With DFT-HSE06, we obtain for a substitutional nitrogen impurity (N_O) in an amorphous oxide of In and Ga in the atomic ratio 3:1 (at an O site originally bonded to Ga at 1.93 Å, In at 2.14 Å, In at 2.16 Å, In at 2.27 Å, Fermi level at the conduction band minimum, against ½N2 and ½O2) (remark: a learned potential made the glass; not checked against measurements, and a related check on crystals missed; a single hole may be bound too weakly; one site in one model) a formation energy in charge state 0 of 4.74 eV. Calculations on CH2CCCH2CHC adsorbed on the Ir(211) surface with rev-vdW-DF2 (remark: this method missed its lab check) yield a formation energy with CH4(g) and H2(g) as reference states of 4.80 eV.